formula, space group, functional, mean atomic volume [Å^3/atom]
Hf3TaRh, I4mm, DFT-r2SCAN, 19.2